Calculated properties

formula; symmetry; functional; lightness (L*); colour parameter a*; colour coordinate b*; colour coordinate C* (CIELAB)
Hf2Pd8P; Immm; r2SCAN meta-GGA; 75; -2; -3; 3
NiPd2B; Pmma; r2SCAN meta-GGA; 82; -2; 5; 6